First-principles data

| Crystal | Space group | Case | Functional | Remark | Electron band mass [m_e] |
|---|---|---|---|---|---|
| RbLiCdO$_2$ | P3m1 | - | PBEsol | - | 0.27 |
| Sr$_2$Sc$_2$O$_5$ | C2/m | - | mTASK | doubtful | 2.11 |
| Rb2YScSe4 | P2/m | - | r²SCAN | doubtful | 0.68 |
| Rb$_2$Li$_4$PSb | Pmm2 | - | PBEsol+D4 | - | 0.25 |
| Ca$_4$As$_2$HBr | R$\bar{3}$m | - | PBEsol | - | 0.62 |
| BaMgAu2V2O8 | P-3 | - | r²SCAN | - | 0.84 |
| Cs$_2$SeCl$_4$Br$_2$ | I4/mmm | - | HISS | - | 0.59 |
| AuAlSe$_2$ | P4$_2$/m | - | HLE16 | - | 0.85 |
| CaPb$_2$Br$_2$Cl$_4$ | Cm | - | TASK | - | 0.77 |
| Lu2AlInO6 | P21/c | - | r²SCAN+rVV10 | - | 0.39 |
| BaSeSO$_6$ | R3 | - | rVV10 | - | 1.59 |
| Rb$_2$GeF$_6$ | Fm$\bar{3}$m | using the Cs$_2$GeF$_6$ cell parameters | GLLB-SC | - | 0.96 |